Formula	Symmetry	Case	Functional	Drude plasma frequency [eV]
FeB-type TiSi	Pnma	wavelength: 633, thickness: 10	r²SCAN, from the optical spectrum	2.52